Simulation summary

Fe3Mn2Li5O10 (C2/c); r²SCAN+U; largest atomic magnetic moment 3.94 Bohr magnetons; μ_0M_s 0.00 T; FM stabilisation energy against the most favourable competing order -112 meV per magnetic atom
RbAgO (I4/mmm); evGW0 from r²SCAN; Eg^dir (evGW₀) 3.63 eV
TiBi7Sb24S48 (Cm); r²SCAN+rVV10; ΔEf -0.36 eV/atom
Zn2RhY (Cmcm), (010) surface; r2SCAN; electron work function 3.13 eV
ordered Mg0.75Zn0.25Se (Pmn2_1), (110) surface; r²SCAN+rVV10; surface energy 0.56 J m⁻²
Ca4Ga2N (I41/amd), (100) surface; r2SCAN; electron work function 2.84 eV
Ti3Se4 (C2/m); r²SCAN+rVV10; V/N 19.8 Å³ per atom
Be3Ni4Ge (P4/mmm); r²SCAN+rVV10; V/N 9.5 Å³ per atom
Gd2InGe2 (P4/mbm); r2SCAN; largest atomic magnetic moment 7.12 Bohr magnetons; μ_0M_s 0.00 T; Fermi-level spin polarization magnitude 0.00 %; FM stabilisation energy against the most favourable competing order -22 meV per magnetic atom
Lu2RhHg (P4/mmm), (103) surface; r2SCAN; surface energy 1.21 J m⁻²
wolframite-type NbScO4; r2SCAN; average sound velocity vm 4.20 km s⁻¹; highest acoustic velocity v_max over all propagation directions 8.53 km s⁻¹; min. single-crystal sound speed (all directions) 2.83 km s⁻¹; polycrystalline acoustic impedance 36.1 MRayl; Cahill minimum thermal conductivity κ_min at 300 K 1.28 W/(m·K)
SnBaGe3O9 (P-6c2), (10-12) surface; r2SCAN (remark: may be polar); surface energy 1.24 J m⁻²
Li2TiSiO5 (P4/nmm), (100) surface; band alignment in G0W0 (on r²SCAN's bands); G₀W₀ ionisation potential (IP) 7.97 eV; electron affinity χ at the G_0W_0 level 1.52 eV
Al35WAs18P18 (Pm); r²SCANh; ΔEf -0.65 eV/atom
Sn2CdBeAs4 (I-4); r²SCAN+rVV10; ΔEf -0.20 eV/atom
Cu3MgSc2 (P-3m1); r2SCAN; calculated energy gap 0.00 eV